Calculated properties

Ca₃SiGe₅ in R3 by PET-MAD-S 1.6 (machine-learned potential) → V/N 22.7 Å3/atom
Sn₂Ti₂YSb in P4mm, external pressure of 2 GPa by MACE-MPA-0 (machine-learned potential) → V/N 23.8 Å3/atom